Within DFT (r2SCAN), RhPd2PtSn2 in Pmc2_1, #26 is found to have a mean Bader basin volume (Rh) of 16.8 Å³, a mean Bader basin volume (Pd) of 16.8 Å³, a mean Bader basin volume (Pt) of 19.3 Å³ and a mean Bader basin volume (Sn) of 15.1 Å³. ordered Sr0.5Ca0.5ZnGe in P-3m1, #164 was studied in DFT (r2SCAN), where its mean Bader basin volume (Sr) equals 20.0 Å³, its mean Bader basin volume (Ca) equals 14.4 Å³, its mean Bader basin volume (Zn) equals 20.2 Å³ and its mean Bader basin volume (Ge) equals 31.5 Å³. Ta2Nb8Rh in C2/m, #12 was studied in DFT (r2SCAN), where its mean Bader basin volume (Ta) equals 18.7 Å³, its mean Bader basin volume (Nb) equals 16.9 Å³ and its mean Bader basin volume (Rh) equals 20.6 Å³. Within r2SCAN+rVV10, C4H12Cl4N2Pt in Cmce, #64 is found to have a mean Bader basin volume (N) of 10.4 Å³, a mean Bader basin volume (H) of 5.1 Å³, a mean Bader basin volume (Pt) of 21.9 Å³, a mean Bader basin volume (C) of 7.8 Å³ and a mean Bader basin volume (Cl) of 30.4 Å³. Within DFT (r2SCAN), Cu3Sn4 in R-3m, #166 is found to have a mean Bader basin volume (Cu) of 15.1 Å³ and a mean Bader basin volume (Sn) of 23.8 Å³. Li2ScGaBr6 in R3 was studied in r2SCAN+rVV10, where its mean Bader basin volume (Li) equals 4.0 Å³, its mean Bader basin volume (Sc) equals 10.5 Å³, its mean Bader basin volume (Ga) equals 22.9 Å³ and its mean Bader basin volume (Br) equals 37.1 Å³. Within DFT (r2SCAN), YPdGa4 in Cmcm, #63 is found to have a mean Bader basin volume (Y) of 15.9 Å³, a mean Bader basin volume (Pd) of 20.1 Å³ and a mean Bader basin volume (Ga) of 18.0 Å³. Within DFT (r2SCAN), TiAuSn in P63mc is found to have a mean Bader basin volume (Ti) of 12.9 Å³, a mean Bader basin volume (Au) of 24.8 Å³ and a mean Bader basin volume (Sn) of 21.3 Å³. Within DFT (r2SCAN), Ca3NiGe3 in C2/m is found to have a mean Bader basin volume (Ca) of 14.4 Å³, a mean Bader basin volume (Ni) of 18.6 Å³ and a mean Bader basin volume (Ge) of 30.0 Å³. Within DFT (r2SCAN), Rb2IrH7 in C2/c, #15 is found to have a mean Bader basin volume (Rb) of 29.6 Å³, a mean Bader basin volume (Ir) of 20.1 Å³ and a mean Bader basin volume (H) of 10.0 Å³. Within DFT (r2SCAN), Ti6Nb3Zn in P21/m is found to have a mean Bader basin volume (Ti) of 13.5 Å³, a mean Bader basin volume (Nb) of 23.5 Å³ and a mean Bader basin volume (Zn) of 21.0 Å³. SbP4O12 in C2/c, #15 was studied in DFT (r2SCAN), where its mean Bader basin volume (Sb) equals 11.6 Å³, its mean Bader basin volume (P) equals 2.8 Å³ and its mean Bader basin volume (O) equals 15.3 Å³. Within DFT (r2SCAN), Zr3RhAl3Ge2 in P-62m, #189 is found to have a mean Bader basin volume (Zr) of 15.2 Å³, a mean Bader basin volume (Rh) of 30.3 Å³, a mean Bader basin volume (Al) of 9.1 Å³ and a mean Bader basin volume (Ge) of 26.0 Å³. Within DFT (r2SCAN), InGaSn2 in P4/mmm is found to have a mean Bader basin volume (In) of 24.4 Å³, a mean Bader basin volume (Ga) of 22.1 Å³ and a mean Bader basin volume (Sn) of 26.9 Å³. Within DFT (r2SCAN), Sc2Cu7 in R-3m is found to have a mean Bader basin volume (Sc) of 11.6 Å³ and a mean Bader basin volume (Cu) of 14.7 Å³. RbPbPS4 in Pnma, #62 was studied in r2SCAN+rVV10, where its mean Bader basin volume (Rb) equals 28.6 Å³, its mean Bader basin volume (Pb) equals 23.5 Å³, its mean Bader basin volume (P) equals 9.8 Å³ and its mean Bader basin volume (S) equals 30.7 Å³. LaRhBi2 in C2/c, #15 was studied in r2SCAN+rVV10, where its mean Bader basin volume (La) equals 24.0 Å³, its mean Bader basin volume (Rh) equals 21.7 Å³ and its mean Bader basin volume (Bi) equals 30.4 Å³. Ca2Ni in C2/m, #12 was studied in r2SCAN+rVV10, where its mean Bader basin volume (Ca) equals 21.1 Å³ and its mean Bader basin volume (Ni) equals 40.0 Å³. Y2ZnO4 in C2/m, #12 was studied in DFT (r2SCAN), where its mean Bader basin volume (Y) equals 12.3 Å³, its mean Bader basin volume (Zn) equals 13.6 Å³ and its mean Bader basin volume (O) equals 14.9 Å³. Within DFT (r2SCAN), Sr2Ni4ZnGe3 in P-4m2, #115 is found to have a mean Bader basin volume (Sr) of 17.1 Å³, a mean Bader basin volume (Ni) of 15.8 Å³, a mean Bader basin volume (Zn) of 15.4 Å³ and a mean Bader basin volume (Ge) of 19.7 Å³. Within DFT (r2SCAN), La2NbO5 in I4/m is found to have a mean Bader basin volume (La) of 18.6 Å³, a mean Bader basin volume (Nb) of 13.2 Å³ and a mean Bader basin volume (O) of 14.9 Å³. Lu2ReC2 in Pnma was studied in DFT (r2SCAN), where its mean Bader basin volume (Lu) equals 13.8 Å³, its mean Bader basin volume (Re) equals 21.7 Å³ and its mean Bader basin volume (C) equals 13.7 Å³. ZnCrP2O7 in P21/c was studied in r2SCAN+U, where its mean Bader basin volume (Zn) equals 10.1 Å³, its mean Bader basin volume (Cr) equals 11.0 Å³, its mean Bader basin volume (P) equals 2.7 Å³ and its mean Bader basin volume (O) equals 14.3 Å³. Within DFT (r2SCAN), Mg4Ag4Ga3 in C2/m, #12 is found to have a mean Bader basin volume (Mg) of 6.6 Å³, a mean Bader basin volume (Ag) of 24.0 Å³ and a mean Bader basin volume (Ga) of 24.9 Å³. Fr3KF4 in Cmmm, #65 was studied in DFT (r2SCAN), where its mean Bader basin volume (Fr) equals 39.1 Å³, its mean Bader basin volume (K) equals 22.2 Å³ and its mean Bader basin volume (F) equals 18.6 Å³. Sc4CoPt2 in R-3m, #166 was studied in DFT (r2SCAN), where its mean Bader basin volume (Sc) equals 11.4 Å³, its mean Bader basin volume (Co) equals 18.5 Å³ and its mean Bader basin volume (Pt) equals 34.2 Å³. Within DFT (r2SCAN), CaY3Ru2 in P4/mmm, #123 is found to have a mean Bader basin volume (Ca) of 22.2 Å³, a mean Bader basin volume (Y) of 21.0 Å³ and a mean Bader basin volume (Ru) of 30.0 Å³. Within r2SCAN+rVV10, BaHgGa2Br8 in R-3, #148 is found to have a mean Bader basin volume (Ba) of 29.3 Å³, a mean Bader basin volume (Hg) of 42.1 Å³, a mean Bader basin volume (Ga) of 12.7 Å³ and a mean Bader basin volume (Br) of 39.3 Å³. Within DFT (r2SCAN), MgZnO2 in Pna21 is found to have a mean Bader basin volume (Mg) of 5.0 Å³, a mean Bader basin volume (Zn) of 10.7 Å³ and a mean Bader basin volume (O) of 15.7 Å³. Within DFT (r2SCAN), Sc2NbRu5Si2 in P4/mbm, #127 is found to have a mean Bader basin volume (Sc) of 10.5 Å³, a mean Bader basin volume (Nb) of 13.2 Å³, a mean Bader basin volume (Ru) of 19.6 Å³ and a mean Bader basin volume (Si) of 10.2 Å³. Pt3Ag4 in C2/m, #12 was studied in DFT (r2SCAN), where its mean Bader basin volume (Pt) equals 17.5 Å³ and its mean Bader basin volume (Ag) equals 15.3 Å³. La3Rh4Ga2 in C2/m was studied in DFT (r2SCAN), where its mean Bader basin volume (La) equals 22.2 Å³, its mean Bader basin volume (Rh) equals 22.2 Å³ and its mean Bader basin volume (Ga) equals 17.3 Å³.